First-principles data

When the aqueous cleavage of the Si-C bond of SiF3-CH2F (a cluster model of a low-k film, as made or after a plasma) by OH⁻ (3 further explicit waters, etchant at 1 mol/L, associative path) is calculated with ωB97M-V/SMD//B3LYP-D4 (remark: this method missed its lab check), the Gibbs energy of the reactant complex relative to the separated reactants (25 °C) is 28.4 kJ/mol, the Gibbs energy of the intermediate relative to the separated reactants (adduct, 25 °C) is -83.8 kJ/mol, the Gibbs energy of the second transition state relative to the separated reactants (Si-O forms, Si-C breaks and H transfer, 25 °C) is 52.6 kJ/mol and the Gibbs energy of the product complex relative to the separated reactants (25 °C) is -185.3 kJ/mol.
When the gas-phase dissociative ionization e⁻ + NbCl5(SMe2) → NbCl4(SMe2) + Cl⁺ + 2 e⁻ is calculated with PBE0-D3(BJ)//ωB97X-D3(BJ) (remark: not checked against measurements), the thermochemical threshold energy at 0 K is 15.83 eV.
We ran r2SCAN-D4/SMD//B3LYP-D4 on the aqueous cleavage of the Si-H bond of Si(OSiH3)2(SiH3)-H (a cluster model of silicon's native oxide) by NH2O⁻ (3 further explicit waters, etchant at 1 mol/L, an alternative to the lowest path found, associative path) (remark: this method missed its lab check; rough, as a constrained structure stands in for a saddle) and found that its Gibbs energy barrier at 25 °C (largest rise from the reactants or any minimum reached first) is 50.9 kJ/mol.
When adsorbed Rh(C2H4)2(acac) on rhodium (111) carrying 5.7 NH/nm² (1.57 nm² cell, acac: acetylacetonate) is calculated with r2SCAN+rVV10//rev-vdW-DF2 (remark: the same calculation in rev-vdW-DF2 missed its lab check on clean surfaces; it may split as it lands; the slab's lower magnetic state isn't used; it binds differently on the clean surface), the change in adsorption energy from the clean surface (positive if weaker) is 1.72 eV.
When acid attack by aqueous H3O⁺ on the silicon nitride model cluster Si(NH2)3-NH2 with hydrolysis of its Si–N bond (extra explicit waters: 6, etchant: 1 M, mechanism: associative) is calculated with ωB97M-V/SMD//B3LYP-D4 (remark: this method missed its lab check; ωB97M-V's Si-N barriers are far below those from measured etch rates), the Gibbs energy barrier at 25 °C (largest rise from the reactants or any minimum reached first, even off the path) is 38.8 kJ/mol and the log10 of the Eyring rate per bond in s⁻¹ (25 °C, 1 mol/L of etchant) is 6.0.
We ran finite-field PBEsol on those unreacted O-H bonds that were held in place (2 per cell) around the step Al-O-H* + HfCl4 → Al-O-HfCl3* + HCl (earlier: AlMe3 monomer binds at O-H and loses Me as CH4, then H2O replaces the grafted group's Me with OH, releasing CH4 (twice)) on low-cristobalite SiO2(101) (single-silanol coverage: 4.9 nm⁻²) (cell area 1.6 nm²) (remark: not checked against measurements; the product may have lower forms; each bond is taken as a local mode) and found that its summed infrared intensity of their stretches (after the step, field normal to the surface) is 327 km/mol.
When an O atom (bonded to 3 Ga; 2.38 Å from the defect) at an O vacancy (charge 0; the missing O was bonded to 4 Ga; nearest metals Ga at 1.2 Å, Ga at 1.7 Å, Ga at 2.2 Å, Ga at 2.5 Å and Ga at 3.5 Å) in amorphous Ga2O3 is calculated with HSE06 on r2SCAN geometries (remark: such values missed their lab check; a learned potential made the glass; the sign means little, as η is near 1), the quadrupole coupling C_Q of ¹⁷O is 5.61 MHz.
We ran RPBE//rev-vdW-DF2 on the reaction Ru(CH2CHCHCH2)(PhEt)* → Ru(CH2CHCHCH)(PhEt)* + H* on Ru(0001) precovered with 7.5 NH per nm² (1.59 nm² cell, PhEt: ethylbenzene) (remark: an adsorbate's ring lies on the surface, and has nearly left its metal; the layer has a lower arrangement that the search missed; the barrier may be far too high, as the path may not begin at the reactant's lowest pose; the reactant is unbound in this method, so this means little) and found that its activation barrier from the adsorbed reactant is 0.99 eV.
We ran LAK on r2SCAN geometries on a Zn atom (with a share of the trapped electrons; neighbours O at 1.98, 2.00 and 2.12 Å; nearest metal Ga at 2.47 Å; 1.71 Å from the defect) at an O vacancy (charge 0; the missing O was bonded to 1 In, 2 Ga and 1 Zn; nearest metals Ga at 1.5 Å, Zn at 1.7 Å, Ga at 2.3 Å, In at 2.3 Å and Ga at 3.5 Å) in amorphous In-Ga-Zn oxide (In:Ga:Zn = 1:4:1) (remark: such values missed their lab check; a learned potential made the glass) and found that its quadrupole coupling C_Q of ⁶⁷Zn is 14.6 MHz and its field-gradient asymmetry η is 0.89.
We ran ωB97M-V//ωB97X-D3(BJ) on the gas-phase formation of PH2SiF3 and HF from SiF4 and PH3 by protonolysis (remark: this method missed its lab check on activation energies) and found that its activation enthalpy at 298 K (from separated reactants, singlet path) is 236.0 kJ/mol.
We ran r2SCAN on a vacant oxygen site near the boundary between the Al2O3 overlayer and arsenic-terminated In0.5Ga0.5As(001) (1.8 Å into the amorphous Al2O3 from interface 1, the upper As-terminated (001) face of In0.5Ga0.5As against Al2O3, total charge +2, reaction: H in the O vacancy + H on a nearby anion → the vacancy + H2) (remark: one path at one site in one model; the H2 is bound to the site; the reactants have a lower arrangement; not checked against measurements) and found that its forward barrier is 0.54 eV and its reaction energy (final less initial state) is 0.22 eV.
We ran HSE06 + a hydrogenic model with r2SCAN's band mass on P replacing S in galena (PbS) (remark: spin-orbit coupling matters here, and is left out; this method missed its lab check) and found that its transition level above valence band (0/-1) is 0.00 eV and its transition level below conduction band (0/-1) is 0.80 eV.